Computed values

compound & space group & method & remark & total energy with respect to the P1 configuration with 50% unlike-atom pairs [meV/atom] \\
\hline
monoclinic Hg₂MgSe₆Zn₃ & Cc, No. 9 & DFT (r2SCAN) & doubtful: it includes the strain energy of another functional's geometry & -0.920 \\